Computed values

P42/nmc tetragonal ZrO<sub>2</sub> containing 6.25% germanium on the metal sites, epitaxially strained to the (111) plane of the polar phase at -3% biaxial strain, in its own lowest-energy orientation, single Zr<sub>30</sub>Ge<sub>2</sub>O<sub>64</sub> SQS by r2SCAN+rVV10 (remark: the tetragonal cell is distorted, and is tetragonal only on average) => density 6.061 g/cm³, effective polar phonon frequency 278 cm-1
ScAl<sub>3</sub> (space group Pm-3m), vacancies created by randomly removing Al atoms, c = 5.8/100 per lattice site, or 8% relative to Al sites only by PBEsol => density 2.96 g/cm³, volume change from the perfect crystal with as many sites (uncertain by 0.5 points or more) -0.9 %